We ran DD-PBE0 on HSE06 geometries on F on O's site next to a vacancy of O in monoclinic HfO2 [P21/c] (charge 0, spin 1/2, on the O site with 4 Hf at a mean 2.20 Å and the O site with 3 Hf at a mean 2.08 Å, about C1 symmetry, nucleus: F with 3 Hf at 2.13 to 2.26 Å, part of the defect, 2.21 Å from the atom with the most spin) and found that its Fermi contact hyperfine constant for ¹⁹F is 31.2 MHz, its axial component b of the fluorine-19 hyperfine interaction (A∥ = a_iso + 2b) is 21.9 MHz and its Voronoi atomic spin population ρ is 0.049 electrons.

When a P-on-Si substitution complexed with a P-on-Si substitution in beta-silicon nitride (charge 0, atom: N with 1 P at 1.54 Å and 1 Si at 1.67 Å, 1.5 Å from the defect) is calculated with r2SCAN ΔSCF (remark: such values missed their lab check), the N 1s BE shift referenced to the same crystallographic site in the pristine host is -1.19 eV, the N 1s XPS chemical shift vs. the mean of all nitrogen sites in the defect-free crystal is -1.50 eV, the N 1s BE shift due to initial-state effects, relative to the same lattice site in the pristine bulk is -1.14 eV and the final-state contribution to the N 1s core-level shift relative to the same site in the perfect crystal is -0.05 eV.

We ran scalar-relativistic CCSD(T) on an isolated S⁰–Y⁰ atom pair (lowest electronic state found, relative to the separate atoms) (remark: not checked against measurements) and found that its E_int at R = 2 Å is -3.954 eV.

We ran collision-limit rate theory on ωB97M-V//ωB97X-D3(BJ) on the gas-phase ligand exchange SiH3N(CH3)2 + AlI3 → SiH3I + Al(N(CH3)2)I2 (remark: not checked against measurements; no saddle was found, and the real rate may be far lower; the pair may be trapped as a complex) and found that its common logarithm of an upper bound on the high-pressure-limit reaction probability per collision at 100 °C is -2.3, its common logarithm of an upper bound on the high-pressure-limit reaction probability per collision at 200 °C is -2.0, its common logarithm of an upper bound on the high-pressure-limit reaction probability per collision at 300 °C is -1.7 and its common logarithm of an upper bound on the high-pressure-limit reaction probability per collision at 400 °C is -1.5.

When the gas-phase reaction Mo(NEtMe)4 → MoH(NEtMe)3 + MeN=CHMe is calculated with ωB97M-V//PBE0-D3(BJ) (remark: not checked against measurements; the saddle lies below the separated products; the products need a change of spin), the ΔH‡ (298 K), one step is 115.8 kJ mol⁻¹, the GTS − G_reactants at 298 K and 1 bar, single step is 119 kJ mol⁻¹, the GTS − G_reactants at 500 K and 1 bar, single step is 120 kJ mol⁻¹ and the GTS − G_reactants at 700 K and 1 bar, single step is 120 kJ mol⁻¹.

When an O atom (bonded to 4 Al at 1.87 to 1.93 Å; 4.4 Å into the amorphous Al2O3 from the interface) in a stack of In-terminated InP(001)/Al2O3 heterostructure is calculated with HSE06 ΔSCF (remark: atoms' shifts narrowly missed their lab check; one small model of the interface), the ΔEB(O 1s) referenced to the average line position inside the a-Al2O3 layer is 0.36 eV.

We ran optB88-vdW//PBE0-D3(BJ) on the gas-phase reaction Br2 → 2 Br (remark: not checked against measurements) and found that its reaction enthalpy at 298 K is 203.2 kJ mol⁻¹.

When an O atom (bonded to 1 In, 1 Ga and 2 Zn; 2.87 Å from the defect) at interstitial H (charge +1; as a hydroxyl; nearest metals Zn at 2.5 Å, Ga at 2.6 Å, In at 2.6 Å, Zn at 2.9 Å and In at 3.1 Å) in amorphous InGaZnO4 (cooled at 270 K/ps) is calculated with r²SCAN (remark: not checked against measurements; a learned potential made the glass; without the cell's charged background, about 0.2 eV higher per unit of positive charge; with the core hole its sign may differ), the O 1s XPS binding energy shift (initial-state approximation) referenced to the mean of all O sites in the defect-free film is -0.07 eV and the initial-state ΔBE(O 1s) vs. the same atom without the defect is 0.07 eV.

When RuO adsorbed on Ru(0001) already carrying 3.9 O adatoms per square nanometre (1.02 nm² cell) is calculated with RPBE//rev-vdW-DF2 (remark: the same calculation in rev-vdW-DF2 missed its lab check on clean surfaces), the formation energy relative to Ru(s), H2O(g) and H2(g) is 1.95 eV and the change in adsorbate binding energy from the clean surface (positive = weakened, negative = strengthened) is 0.74 eV.

When the reaction [CHO2]* + MoCl5 → Cl* + [CHO2]MoCl4 at a full inhibitor layer of HCOOH (bound by HCOOH + OH* → CHO2* + H2O; 4.1 per nm²) on amorphous SiO2 with 4.1 OH/nm² (1.45 nm² cell) is calculated with HSE06-D3(BJ)//r2SCAN+rVV10 (remark: not checked against measurements; an unconfirmed saddle; one patch of a glass that a learned potential made; the slab has a lower form), the apparent barrier (transition state vs. separated reactants) is 0.30 eV and the activation energy from the adsorbed state is 1.26 eV.

When MeCp-precovered Ir(111) (1.2 ligands/nm²) with adsorbed NH2NH (1.61 nm² cell) is calculated with rev-vdW-DF2 (remark: this method missed its lab check on clean surfaces), the energy of formation from NH3(g) and H2(g) is 0.68 eV.

We ran r2SCAN + T-matrix and Boltzmann transport on a P-on-N substitution in indium nitride (neutral, 1e20 defects/cm³) (remark: this method missed its lab check) and found that its mode-averaged phonon scattering rate at 0.5 THz due solely to defect-induced mass disorder is 0.00044 ns⁻¹, its mode-averaged phonon scattering rate at 1 THz due solely to defect-induced mass disorder is 0.0069 ns⁻¹, its mode-averaged phonon scattering rate at 1.5 THz due solely to defect-induced mass disorder is 0.035 ns⁻¹, its mode-averaged phonon scattering rate at 2 THz due solely to defect-induced mass disorder is 0.12 ns⁻¹, its mode-averaged phonon scattering rate at 3 THz due solely to defect-induced mass disorder is 0.74 ns⁻¹ and its mode-averaged phonon scattering rate at 4 THz due solely to defect-induced mass disorder is 0.48 ns⁻¹.

When antipolar orthorhombic ZrO2 (space group Pbca) in which aluminum and cerium substitute for 6.25% and 3.12% of the cations, respectively, and 1.56% of the oxygen sites are left empty to compensate (stress-free, one quasi-random Zr29Al2CeO63 cell) is calculated with r²SCAN (remark: not checked against measurements), the total energy relative to the ferroelectric orthorhombic phase (Pca21) is 0.8 meV per formula unit.

When Ar trapped at a vacancy of Al in CuAl2 [I4/mcm] (Ar next to 11 Al and 4 Cu) is calculated with r²SCAN, the QTAIM atomic charge q(Ar) is -0.23 e and the Ar Bader volume is 17.6 Å³.

When gaseous Ru(EtCp)Et(CO)⁻ (doublet, rearranged, anion of: carbonyl(ethyl)(ethylcyclopentadienyl)ruthenium) is calculated with ωB97X-D3(BJ), the net Hirshfeld charge on the Ru atom is 0.22 e and the Hirshfeld spin on Ru is 0.78.

We ran rev-vdW-DF2//r2SCAN+rVV10 on the reaction MoO2(acac)2 → C10H13MoO6* + H* (by C-H scission; MoO2(acac)2 = bis(acetylacetonato)dioxomolybdenum) at a full inhibitor layer of aniline (bound by aniline → C6H6N* + ½ H2; 2.0 per nm²), less one molecule per cell, on bare W(110) (1.48 nm² cell) (remark: not checked against measurements) and found that its apparent barrier (transition state vs. separated reactants) is -5.03 eV, its activation energy from the adsorbed state is 0.25 eV, its ΔETS, inhibited minus uninhibited surface, each at its best site is 0.39 eV and its reaction energy with the products still adsorbed, referenced to the separated reactants is -5.95 eV.